Task: estimate the PBEsol result for a (001)-oriented slab of Y2C (roughly 8 angstroms thick).
Answer: density of states within about 0.2 eV of the Fermi level 0.778 states/eV per atom

Q: What does MS-B86bl give for a (110) film of MgY2Ag (about 10 Å thick, with Cu for the outermost Ag)?
A: The density of states within about 0.2 eV of the Fermi level is 0.977 states/eV per atom.

Q: What does WC give for the (010) surface of Sc3NiZn2 in Cmmm (13.7 Å film) (remark: doubtful)?
A: The density of states within about 0.2 eV of the Fermi level is 0.805 states/eV per atom.

Q: What does HSE06 give for Sc3As2S(010) surface in Immm (8.0 Å thick)?
A: The density of states within about 0.2 eV of the Fermi level is 0.260 states/eV per atom.

Q: What does MGGAC give for a (11-20) film of La2PdCuO6 (about 8 Å thick)?
A: The density of states within about 0.2 eV of the Fermi level is 0.179 states/eV per atom, the spin polarisation near the Fermi level is 14.08 % and the largest spin moment on one atom is 0.403 μB.

Q: What does HSE06 give for Ag5Ga4(110) surface in I4/mmm (7.0 Å thick)?
A: The density of states within about 0.2 eV of the Fermi level is 0.387 states/eV per atom.

Q: What does HSE03 give for HfCu2(11-20) surface in P6/mmm (6.3 Å thick)?
A: The density of states within about 0.2 eV of the Fermi level is 0.830 states/eV per atom.

Task: estimate the r2SCAN result for a (110)-oriented slab of HfPt2Au (roughly 12 Å in thickness, outermost Au sites occupied by Ag).
Answer: density of states within about 0.2 eV of the Fermi level 0.339 states/eV per atom

Task: estimate the BEEF-vdW result for Sr2PdAuIn4(010) surface in Amm2 (11.4 Å thick) (remark: doubtful).
Answer: density of states within about 0.2 eV of the Fermi level 0.575 states/eV per atom

Task: estimate the PBEsol result for LaCoNiAs2(100) surface in I-4m2 (8.1 Å thick).
Answer: density of states within about 0.2 eV of the Fermi level 0.822 states/eV per atom, spin polarisation near the Fermi level -13.43 % and largest spin moment on one atom 0.538 μB

Task: estimate the TASK result for the (001) surface of TiTaSn in I4/mmm (21.9 Å film).
Answer: density of states within about 0.2 eV of the Fermi level 0.467 states/eV per atom

Task: estimate the r2SCAN result for the (10-10) surface of Sc3RuPt2 in P-3m1 (3.9 Å film).
Answer: density of states within about 0.2 eV of the Fermi level 0.581 states/eV per atom

Task: estimate the PBEsol result for Fe2Pd3Ni in C2/m.
Answer: density of states within about 0.2 eV of the Fermi level 0.918 states/eV per atom, spin polarisation near the Fermi level -67.96 %, shear modulus (Hill average) 84.08 GPa, Young's modulus (Hill average) 220.9 GPa, largest spin moment on one atom 3.067 μB and Poisson's ratio (Hill average) 0.313

Q: What does r2SCAN give for CoNi2Cu in R-3m?
A: The density of states within about 0.2 eV of the Fermi level is 0.849 states/eV per atom, the mean Fermi velocity is 3.960 10⁵ m/s, the spin polarisation near the Fermi level is -66.04 % and the largest spin moment on one atom is 1.981 μB.

Task: estimate the vdW-DF2 result for Pt5PdCu6(001) surface in P2/m (13.0 Å thick).
Answer: density of states within about 0.2 eV of the Fermi level 0.871 states/eV per atom

Q: What does MS-B86bl give for CoNi2Te2 in Ibam?
A: The density of states within about 0.2 eV of the Fermi level is 0.512 states/eV per atom.

Q: What does r²SCAN+D3(BJ) give for a 2D sheet of NbMoSe3Te in Pmn2_1 (3 layers thick)?
A: The density of states within about 0.2 eV of the Fermi level is 0.732 states/eV per atom.

Task: estimate the PBEsol result for Pd4Au2Cu5(100) surface in C2/m (12.8 Å thick) (remark: doubtful).
Answer: density of states within about 0.2 eV of the Fermi level 0.401 states/eV per atom

Task: estimate the r2SCAN result for Ir8Al in I4/mmm.
Answer: density of states within about 0.2 eV of the Fermi level 1.020 states/eV per atom

Q: What does BEEF-vdW give for Hf2NiGeSi(010) surface in C2/m (7.7 Å thick)?
A: The density of states within about 0.2 eV of the Fermi level is 0.776 states/eV per atom.

Task: estimate the optB88-vdW result for CaYPt2 in Fm-3m.
Answer: density of states within about 0.2 eV of the Fermi level 0.436 states/eV per atom and mean Fermi velocity 7.960 10⁵ m/s

Task: estimate the HISS result for the (001) surface of Ta8Nb3 in C2/m (10.9 Å film).
Answer: density of states within about 0.2 eV of the Fermi level 0.955 states/eV per atom

Q: What does HISS give for Lu2Au2Sn(100) surface in P4_2/mnm (11.6 Å thick)?
A: The density of states within about 0.2 eV of the Fermi level is 0.483 states/eV per atom.

Q: What does r²SCAN+SOC give for Mg2Au3Bi(101) surface in P4/mmm (9.5 Å thick)?
A: The density of states within about 0.2 eV of the Fermi level is 0.415 states/eV per atom.

Task: estimate the r²SCAN+rVV10 result for the (001) surface of NiTi in P21/m (9.3 Å film).
Answer: density of states within about 0.2 eV of the Fermi level 0.596 states/eV per atom

Q: What does r2SCAN give for TiNb2Ga2(101) surface in P4/mbm (12.4 Å thick)?
A: The density of states within about 0.2 eV of the Fermi level is 0.712 states/eV per atom.

Q: What does r²SCAN+SOC give for ordered Ta0.125Nb0.875(100) surface in I4/mmm (4.6 Å thick) (remark: doubtful)?
A: The density of states within about 0.2 eV of the Fermi level is 1.282 states/eV per atom.

Q: What does r2SCAN give for CmO2(110) surface in Fm-3m (9.5 Å thick) (remark: doubtful)?
A: The density of states within about 0.2 eV of the Fermi level is 0.587 states/eV per atom and the spin polarisation near the Fermi level is 100 %.

Task: estimate the mTASK result for Hf5N4 in I4/m.
Answer: density of states within about 0.2 eV of the Fermi level 0.375 states/eV per atom

Task: estimate the vdW-DF result for a (110)-oriented slab of Ru2Co2NiSi10 (thickness t ≈ 9 Å (ordered-cell indices)).
Answer: density of states within about 0.2 eV of the Fermi level 0.415 states/eV per atom

Q: What does r2SCAN give for Mg3Sc4Cu in P4/mmm?
A: The density of states within about 0.2 eV of the Fermi level is 0.913 states/eV per atom.

Task: estimate the SOGGA result for WPt2Cu(110) surface in P4/mmm (3.9 Å thick).
Answer: density of states within about 0.2 eV of the Fermi level 0.853 states/eV per atom